Calculated properties

rev-vdW-DF2 predicts that Si(CH3)(N(CH3)2) adsorbed on the Mo(110) surface has a q_Bader(ads) of -0.29 e, an adsorbate-induced work function change, one adsorbate per 1.12 nm² of -0.69 eV and a largest harmonic frequency of the adsorbed species of 3020 1/cm.
rev-vdW-DF2 predicts that Ru(cyclo[CCHCHCHCH])Cp adsorbed on Ru(10-11) has a q_Bader(ads) of -0.27 e, an adsorbate-induced work function change, one adsorbate per 1.59 nm² of -0.94 eV and a largest harmonic frequency of the adsorbed species of 3158 1/cm.
r²SCAN+rVV10 gives PF5 adsorbed on silanol-terminated α-cristobalite SiO2(101), 4.9 single (non-geminal) silanols per nm² (molecular adsorption, coverage 0.61 nm⁻²) (remark: at best metastable, as a reacted form is lower in r2SCAN+rVV10) a total Bader charge summed over the adsorbate atoms, net of nuclear charge of -0.11 e and a shift in the local vacuum level above the surface upon adsorption of 0.47 eV.
rev-vdW-DF2 predicts that CCHCHCHCO adsorbed on the Rh(111) surface precovered with 7.9 × 10^14 O atoms/cm² (surface cell area 1.01 nm²) (remark: the layer rearranges into a higher form than its reference, and a lower one may exist; the search may have missed a lower arrangement of the layer) has a q_Bader(ads) of -0.24 e, a ΔWF on adsorption of -0.61 eV and a largest harmonic frequency of the adsorbed species of 3052 1/cm.